DFT results

Calculations on the (11-20) face of calcium phosphide Ca2P (space group R-3m) (6.2 Å thick) with r²SCAN (remark: doubtful: it includes the strain energy of another functional's geometry) yield a surface energy of 0.74 J/m².
With MEAM (force field), we obtain for the (110) surface of Fe5CoNi4 (space group P2/m) (6.4 Å film) a surface energy of 2.20 J/m².